Relaxed structures from a DFT study of these cases:
- the reaction Si* + F* + Hacnac(g) → Si(acnac)* + HF(g) (acnac = 4-iminopent-2-en-2-olate) at a top Si atom (originally bonded to 3 N and 1 F) on β-Si3N4(0001) with 6.0 F and 6.0 NH per nm²
- a top Si atom (originally bonded to 3 N and 1 F) carrying 1 acnac (the surface has 1 F fewer; acnac = 4-iminopent-2-en-2-olate) on β-Si3N4(0001) with 6.0 F and 6.0 NH per nm²

They can include metastable forms and reference structures, such as a clean host or a free molecule. Learned potentials proposed many of the starting structures, and made any amorphous part.

A slab (C5F8H35N61OSi45), relaxed in r2SCAN+rVV10 with the first 60 atoms held:
155
Lattice="13.1581 0 0 -6.5791 11.3953 0 0 0 27.5" pbc="T T F"
H 10.907 0.976 6
H 6.859 1.361 6
H 1.971 1.461 6
H 4.328 4.775 6
H 0.28 5.159 6
H 8.55 5.26 6
H -2.251 8.573 6
H 6.859 8.958 6
H 1.971 9.058 6
H 4.546 1.866 6.36
H -0.657 2.727 6.36
H 9.269 3.005 6.359
H -2.033 5.664 6.36
H 5.922 6.525 6.36
H 2.689 6.803 6.359
H 4.546 9.463 6.36
H -0.657 10.323 6.36
H -3.89 10.602 6.359
N 8.772 0 7.197
Si 10.487 0.212 7.197
Si 7.731 1.379 7.197
Si 1.52 2.207 7.197
N -0.203 2.392 7.197
N 4.609 2.426 7.197
N 8.752 2.779 7.197
N 2.193 3.798 7.197
Si 3.908 4.011 7.197
Si 1.152 5.177 7.197
Si 8.099 6.006 7.197
N -1.97 6.225 7.197
N 6.376 6.191 7.197
N 2.173 6.577 7.197
N -4.386 7.597 7.197
Si -2.672 7.809 7.197
Si 7.731 8.975 7.197
Si 1.52 9.804 7.197
N -0.203 9.989 7.197
N 4.609 10.023 7.197
N -4.406 10.375 7.197
N 4.386 0 8.649
N 10.985 1.02 8.649
N 1.97 1.372 8.649
N 6.783 1.406 8.649
Si 5.059 1.591 8.649
Si -1.152 2.42 8.649
Si 9.251 3.586 8.649
N -2.193 3.799 8.649
N 4.406 4.818 8.649
N 0.203 5.205 8.649
N 8.549 5.171 8.649
Si -1.52 5.389 8.649
Si 5.427 6.218 8.649
Si 2.672 7.384 8.649
N 4.386 7.597 8.649
N -2.173 8.617 8.649
N 1.97 8.969 8.649
N 6.782 9.003 8.649
Si 5.059 9.188 8.649
Si -1.152 10.017 8.649
Si -3.908 11.183 8.649
Si 10.487 0.2 10.089
Si 7.739 1.383 10.092
Si 1.513 2.205 10.103
N -0.216 2.381 10.104
N 4.619 2.418 10.104
N 8.759 2.79 10.1
N 2.194 3.794 10.102
Si 3.909 4.002 10.091
Si 1.164 5.181 10.089
Si 8.089 6.01 10.092
N -1.96 6.211 10.103
N 6.36 6.19 10.105
N 2.178 6.593 10.106
N -4.386 7.598 10.107
Si -2.668 7.798 10.093
Si 7.739 8.985 10.092
Si 1.504 9.805 10.095
N -0.221 9.983 10.103
N 4.62 10.011 10.105
N -4.406 10.392 10.097
N 2.193 11.392 10.105
N 10.952 1.023 11.533
N 6.795 1.375 11.538
N 4.363 4.836 11.533
N 0.218 5.166 11.532
N 8.576 5.191 11.532
N -2.196 8.613 11.541
N 1.97 8.992 11.548
N 6.794 8.978 11.541
N 4.384 0.001 11.643
N 1.981 1.388 11.558
Si 5.078 1.587 11.567
Si -1.155 2.398 11.57
Si 9.255 3.601 11.559
Si -1.496 5.38 11.562
Si 5.411 6.209 11.569
Si 2.658 7.404 11.575
Si 5.077 9.192 11.576
Si -1.166 10.005 11.573
Si -3.911 11.194 11.563
N -2.183 3.792 11.665
N 4.381 7.605 11.681
N 4.637 2.504 12.944
N 8.711 2.743 12.931
N 6.436 6.149 12.942
N -1.964 6.277 12.94
N 2.103 6.541 12.949
N -4.419 10.295 12.929
Si 10.442 0.233 12.97
Si 7.735 1.364 12.977
Si 1.545 2.196 13.031
N -0.148 2.345 12.963
Si 3.891 4.023 12.976
Si 1.156 5.139 12.972
Si 8.123 6.003 12.979
Si -2.687 7.805 12.98
Si 7.741 8.933 12.977
Si 1.509 9.819 12.989
N -0.171 9.985 12.964
N 4.614 10.109 12.954
N 2.199 3.792 13.113
N 8.776 7.577 13.136
N 2.178 11.392 13.129
H -3.804 10.433 13.726
H 4.881 2.052 13.82
H -0.625 2.676 13.792
H 9.131 3.041 13.802
H -1.934 5.753 13.806
H 5.971 6.381 13.811
H 2.539 6.827 13.817
H 4.569 9.556 13.801
H -0.641 10.385 13.78
F 10.865 1.102 14.243
F 0.196 5.099 14.25
H 3.183 1.134 14.326
F 6.821 1.404 14.277
F 4.35 4.858 14.257
F 8.611 5.178 14.255
F -2.229 8.605 14.277
F 6.779 8.929 14.253
F 2.029 9.002 14.259
N 2.179 1.352 14.415
O 4.458 0.077 14.927
H 12.818 0.38 15.062
C 1.704 0.704 15.498
C 0.265 0.842 15.842
H -0.03 1.892 15.903
C -2.688 11.018 15.95
C -4.05 11.297 16.266
H -0.94 9.899 16.465
H 0.041 0.357 16.789
C -1.915 10.13 16.886
H -2.46 9.204 17.078
H -4.473 10.837 17.148
H -1.785 10.637 17.846

A slab (C5F8H35N61OSi45), relaxed in r2SCAN+rVV10 with the first 60 atoms held:
155
Lattice="13.1581 0 0 -6.5791 11.3953 0 0 0 27.5" pbc="T T F"
H 10.907 0.976 6
H 6.859 1.361 6
H 1.971 1.461 6
H 4.328 4.775 6
H 0.28 5.159 6
H 8.55 5.26 6
H -2.251 8.573 6
H 6.859 8.958 6
H 1.971 9.058 6
H 4.546 1.866 6.36
H -0.657 2.727 6.36
H 9.269 3.005 6.359
H -2.033 5.664 6.36
H 5.922 6.525 6.36
H 2.689 6.803 6.359
H 4.546 9.463 6.36
H -0.657 10.323 6.36
H -3.89 10.602 6.359
N 8.772 0 7.197
Si 10.487 0.212 7.197
Si 7.731 1.379 7.197
Si 1.52 2.207 7.197
N -0.203 2.392 7.197
N 4.609 2.426 7.197
N 8.752 2.779 7.197
N 2.193 3.798 7.197
Si 3.908 4.011 7.197
Si 1.152 5.177 7.197
Si 8.099 6.006 7.197
N -1.97 6.225 7.197
N 6.376 6.191 7.197
N 2.173 6.577 7.197
N -4.386 7.597 7.197
Si -2.672 7.809 7.197
Si 7.731 8.975 7.197
Si 1.52 9.804 7.197
N -0.203 9.989 7.197
N 4.609 10.023 7.197
N -4.406 10.375 7.197
N 4.386 0 8.649
N 10.985 1.02 8.649
N 1.97 1.372 8.649
N 6.783 1.406 8.649
Si 5.059 1.591 8.649
Si -1.152 2.42 8.649
Si 9.251 3.586 8.649
N -2.193 3.799 8.649
N 4.406 4.818 8.649
N 0.203 5.205 8.649
N 8.549 5.171 8.649
Si -1.52 5.389 8.649
Si 5.427 6.218 8.649
Si 2.672 7.384 8.649
N 4.386 7.597 8.649
N -2.173 8.617 8.649
N 1.97 8.969 8.649
N 6.782 9.003 8.649
Si 5.059 9.188 8.649
Si -1.152 10.017 8.649
Si -3.908 11.183 8.649
N 8.77 -0.001 10.103
Si 10.486 0.199 10.086
Si 7.736 1.386 10.093
Si 1.512 2.205 10.104
N -0.216 2.385 10.1
N 4.62 2.413 10.103
N 8.757 2.793 10.099
N 2.196 3.793 10.109
Si 3.914 3.997 10.097
Si 1.165 5.179 10.091
Si 8.085 6.013 10.09
N -1.957 6.217 10.102
N 6.357 6.188 10.108
N 2.182 6.59 10.105
N 8.769 7.6 10.105
Si -2.672 7.799 10.091
Si 7.738 8.988 10.094
Si 1.507 9.806 10.092
N -0.218 9.983 10.102
N 4.619 10.01 10.106
N -4.406 10.394 10.101
N 10.95 1.03 11.524
N 6.79 1.384 11.539
N 4.378 4.811 11.549
N 0.222 5.172 11.536
N 8.578 5.202 11.531
N -2.206 8.619 11.537
N 1.981 8.989 11.54
N 6.795 8.984 11.545
N 1.967 1.385 11.564
Si 5.069 1.589 11.579
Si -1.163 2.408 11.558
Si 9.258 3.612 11.552
Si -1.492 5.39 11.564
Si 5.412 6.198 11.578
Si 2.662 7.398 11.574
Si 5.077 9.191 11.577
Si -1.17 10.005 11.563
Si -3.913 11.198 11.57
N -2.196 11.393 11.645
N -2.183 3.805 11.655
N 4.385 7.6 11.686
N -0.16 2.365 12.946
N 8.723 2.751 12.919
N 6.441 6.15 12.947
N -1.96 6.291 12.943
N 2.11 6.535 12.95
N -0.163 9.957 12.947
N -4.435 10.321 12.946
Si 10.433 0.243 12.959
Si 7.742 1.38 12.969
Si 1.529 2.198 13.028
N 4.594 2.457 12.965
Si 3.894 3.989 12.993
Si 1.158 5.134 12.98
Si 8.127 6.011 12.979
Si -2.688 7.817 12.98
Si 7.74 8.944 12.983
Si 1.52 9.816 12.976
N 4.612 10.119 12.952
N 2.193 3.781 13.143
N -4.381 7.589 13.14
N 2.171 11.394 13.109
H 4.482 1.844 13.793
H -0.631 2.707 13.774
H 9.131 3.053 13.794
H -1.926 5.767 13.808
H 5.972 6.357 13.82
H 2.589 6.787 13.805
H 4.556 9.567 13.8
H -0.649 10.245 13.79
H -3.845 10.488 13.756
F 10.826 1.129 14.228
F 6.887 1.446 14.302
F 4.345 4.862 14.254
F 0.187 5.108 14.25
F 8.624 5.188 14.253
F -2.231 8.642 14.269
F 6.776 8.928 14.257
F 2.031 9.011 14.257
O 2.061 1.418 14.382
H 12.844 0.144 14.627
N 4.568 0.453 15.193
H 5.562 0.34 15.372
C 1.605 0.618 15.357
C 0.137 0.538 15.536
H -0.294 1.526 15.712
C -2.692 11.246 16.103
C -4.136 11.3 16.145
H 6.459 11.281 16.367
H -4.616 10.71 16.914
H -2.404 9.387 17.117
H -0.972 10.434 17.119
C -2.059 10.422 17.192
H -2.357 10.79 18.177
